## MgWO$_4$ (010) [P2/c] contacted by TiN (100) [Fm$\bar{3}$m]
r²SCAN+rVV10 with HSE06 band edges results
remark: this method failed a lab check: a barrier's change between two metals on one substrate
Schottky barrier Φ$_n$: 0.292 eV
Schottky barrier Φ$_p$: 4.52 eV

## CdS (11$\bar{2}$0) [P6$_3$mc] contacted by Co$_2$Si (100) [Pnma]
r²SCAN+rVV10 with HSE06 band edges results
remark: this method failed a lab check: a barrier's change between two metals on one substrate
Schottky barrier Φ$_n$: 0.117 eV
Schottky barrier Φ$_p$: 2.07 eV

## Re/AlP (110) Schottky contact
r²SCAN with HSE06 band edges results
remark: this method failed a lab check: a barrier's change between two contacts on one III–V crystal; this method failed a lab check: a barrier's change between two nitrides or other such compounds on Si or Ge
Schottky barrier Φ$_n$: 0.523 eV
Schottky barrier Φ$_p$: 1.73 eV

## NaNO$_3$ (0001) [R$\bar{3}$c] contacted by CoSi$_2$ (111) [Fm$\bar{3}$m]
r²SCAN+rVV10 with HSE06 band edges results
remark: this method failed a lab check: a barrier's change between two metals on one substrate
Schottky barrier Φ$_n$: 1.55 eV
Schottky barrier Φ$_p$: 3.58 eV

## KAlF$_4$ (102) [P4/mbm] contacted by Pd$_3$Sn (111) [Pm$\bar{3}$m]
r²SCAN+rVV10 with HSE06 band edges results
remark: this method failed a lab check: a barrier's change between two metals on one substrate
Schottky barrier Φ$_n$: 3.45 eV
Schottky barrier Φ$_p$: 6.25 eV

## Sb/CdZnTe$_2$ (110) Schottky contact
r²SCAN with HSE06 band edges results
remark: this method failed a lab check: a barrier's change between two contacts on one III–V crystal; this method failed a lab check: a barrier's change between two nitrides or other such compounds on Si or Ge
Schottky barrier Φ$_n$: 0.910 eV
Schottky barrier Φ$_p$: 0.567 eV

## PrBr$_3$ (10$\bar{1}$0) [P6$_3$/m] contacted by Cu (111) [Fm$\bar{3}$m]
r²SCAN+rVV10 with HSE06 band edges results
remark: this method failed a lab check: a barrier's change between two metals on one substrate; 4f levels left out
Schottky barrier Φ$_n$: 0.906 eV
Schottky barrier Φ$_p$: 3.40 eV

## P63/mmc Be(0001) on Pm-3m BaZrO3(100), fit 4
r²SCAN+rVV10 with HSE06 band edges results
remark: this method failed a lab check: a barrier's change between two metals on one substrate
Schottky barrier Φ$_n$: 2.34 eV
Schottky barrier Φ$_p$: 2.33 eV

## Fd-3m YIr2(110) on P-4m2 InGaSb2(100) [zincblende (110)]
r²SCAN+rVV10 with HSE06 band edges results
remark: this method failed a lab check: a barrier's change between two metals on one substrate
Schottky barrier Φ$_n$: 0.110 eV
Schottky barrier Φ$_p$: 0.00199 eV

## InGaSb$_2$ (100) [P$\bar{4}$m2] [zincblende (110)] contacted by MnPt (110) [P4/mmm]
r²SCAN+rVV10 with HSE06 band edges results
remark: this method failed a lab check: a barrier's change between two metals on one substrate
Schottky barrier Φ$_n$: -0.176 eV
Schottky barrier Φ$_p$: 0.288 eV

## tetragonal zirconia-structured HfO$_2$ (101)/W (110) interface
r²SCAN+rVV10 with HSE06 band edges results
Schottky barrier Φ$_n$: 2.11 eV

## P-3m1 TiSe2(0001) on Pnma CuSbS2(001)
r²SCAN+rVV10 with HSE06 band edges results
remark: this method failed a lab check: a barrier's change between two metals on one substrate
Schottky barrier Φ$_n$: 0.949 eV
Schottky barrier Φ$_p$: 0.691 eV

## AlGaAs$_2$ (100) [P$\bar{4}$m2] [zincblende (110)] contacted by Fe$_2$B (101) [I4/mcm]
r²SCAN+rVV10 with HSE06 band edges results
remark: this method failed a lab check: a barrier's change between two metals on one substrate
Schottky barrier Φ$_n$: 0.774 eV
Schottky barrier Φ$_p$: 0.976 eV

## BaZrN$_2$ (001) [P4/nmm] contacted by Ti$_3$Al (0001) [P6$_3$/mmc]
r²SCAN+rVV10 with HSE06 band edges results
remark: this method failed a lab check: a barrier's change between two metals on one substrate
Schottky barrier Φ$_n$: 0.102 eV
Schottky barrier Φ$_p$: 1.88 eV

## Na$_4$OI$_2$ (001) [I4/mmm] contacted by TiSe$_2$ (0001) [P$\bar{3}$m1]
r²SCAN+rVV10 with HSE06 band edges results
remark: this method failed a lab check: a barrier's change between two metals on one substrate
Schottky barrier Φ$_n$: 2.93 eV
Schottky barrier Φ$_p$: 0.791 eV

## CdGeAs$_2$ (100) [I$\bar{4}$2d] contacted by ScAs (100) [Fm$\bar{3}$m]
r²SCAN+rVV10 with HSE06 band edges results
remark: this method failed a lab check: a barrier's change between two metals on one substrate
Schottky barrier Φ$_n$: 0.0488 eV
Schottky barrier Φ$_p$: 0.405 eV

## PdTe$_2$ contact to 1L InSe
r²SCAN+rVV10 with HSE06 band edges results
remark: this method failed a lab check: a barrier's change between two contacts, against spectra
Schottky barrier Φ$_n$: 0.665 eV
Schottky barrier Φ$_p$: 1.75 eV

## P6/mmm MgB2(10-10) on I4/mmm Na2HgO2(001), fit 4
r²SCAN+rVV10 with HSE06 band edges results
remark: this method failed a lab check: a barrier's change between two metals on one substrate
Schottky barrier Φ$_n$: 1.72 eV
Schottky barrier Φ$_p$: 1.07 eV

## La$_2$SiO$_5$ (100)/Re (0001) interface
r²SCAN+rVV10 with HSE06 band edges results
Schottky barrier Φ$_n$: 2.50 eV

## Fm-3m Au(110) on F-43m CdTe(110), fit 2
r²SCAN+rVV10 with HSE06 band edges results
remark: this method failed a lab check: a barrier's change between two metals on one substrate
Schottky barrier Φ$_n$: 0.442 eV
Schottky barrier Φ$_p$: 0.850 eV
experimental value: Au on CdTe: Schottky barrier for electrons = 0.71 eV (300 K, vacuum cleaved, C-V), Schottky barrier for holes = 0.68 eV (interface Fermi level above valence band maximum)

## CaO (100) [Fm$\bar{3}$m] contacted by V$_5$Si$_3$ (100) [I4/mcm]
r²SCAN+rVV10 with HSE06 band edges results
remark: this method failed a lab check: a barrier's change between two metals on one substrate
Schottky barrier Φ$_n$: 1.10 eV
Schottky barrier Φ$_p$: 4.21 eV

## LaLuO$_3$ (111) [Pnma] contacted by Cu (110) [Fm$\bar{3}$m]
r²SCAN+rVV10 with HSE06 band edges results
remark: this method failed a lab check: a barrier's change between two metals on one substrate
Schottky barrier Φ$_n$: 3.32 eV
Schottky barrier Φ$_p$: 3.24 eV

## BeS (110) [F$\bar{4}$3m] contacted by MgCu$_2$ (110) [Fd$\bar{3}$m]
r²SCAN+rVV10 with HSE06 band edges results
remark: this method failed a lab check: a barrier's change between two metals on one substrate
Schottky barrier Φ$_n$: 1.53 eV
Schottky barrier Φ$_p$: 2.54 eV

## Te$_2$O$_5$ (100) [P2$_1$] contacted by Au (110) [Fm$\bar{3}$m], lattice match 4
r²SCAN+rVV10 with HSE06 band edges results
remark: this method failed a lab check: a barrier's change between two metals on one substrate
Schottky barrier Φ$_n$: 1.19 eV
Schottky barrier Φ$_p$: 2.14 eV